DFT results

Rh(hfac)(CO)2* → Rh(hfac)(CO)* + CO* step on a rhodium(211) surface precovered with 5.6 oxygen atoms per nm², 1.78 nm² cell, hfac: hexafluoroacetylacetonate by harmonic transition-state theory on RPBE//rev-vdW-DF2 (remark: may be too fast, as any rise to the separated fragments isn't counted) → log10(s_r) at 300 °C, with s_r the reactive sticking coefficient without blocking by the layer -10.5